DFT results

* freestanding (001)-oriented Hf₀.₅Zr₀.₅O₂ thin film 6 cation layers thick, cut from the ferroelectric orthorhombic Pca2_1 phase, bulk Ps along c, interleaved Hf and Zr atomic layers, nothing adsorbed, faces named from the direction of Ps as cut: r2SCAN+rVV10 (remark: not checked against measurements; the film left that phase as it relaxed, and what it became depends on the search) mean bond length in cation plane 1 from the P+ surface 2.043 angstrom, mean bond length in cation plane 2 from the P+ surface 2.098 angstrom, mean bond length in cation plane 3 from the P+ surface 2.125 angstrom, mean bond length in cation plane 4 from the P+ surface 2.126 angstrom, mean bond length in cation plane 5 from the P+ surface 2.118 angstrom, mean bond length in cation plane 6 from the P+ surface 2.057 angstrom
* a free-standing (111) film of 5 cation layers cut from polar orthorhombic (Pca21) HfO2, polar axis c, with 2 × (F⁻ added on the positive face and O replaced by F on the negative face) per 45 Å² cell: r2SCAN+rVV10 (remark: not checked against measurements) mean bond length in cation plane 1 from the P+ surface 2.102 angstrom, mean bond length in cation plane 2 from the P+ surface 2.139 angstrom, mean bond length in cation plane 3 from the P+ surface 2.139 angstrom, mean bond length in cation plane 4 from the P+ surface 2.137 angstrom, mean bond length in cation plane 5 from the P+ surface 2.102 angstrom
* cubic ZrO₂ (111) slab model (space group P-43m, 5 cation layers, no substrate), at -3% biaxial strain, bare, held to its symmetry: r2SCAN+rVV10 (remark: not checked against measurements; keeps its phase only while its symmetry is held) mean bond length in cation plane 1 from the P+ surface 2.176 angstrom, mean bond length in cation plane 2 from the P+ surface 2.160 angstrom, mean bond length in cation plane 3 from the P+ surface 2.164 angstrom, mean bond length in cation plane 4 from the P+ surface 2.163 angstrom, mean bond length in cation plane 5 from the P+ surface 2.169 angstrom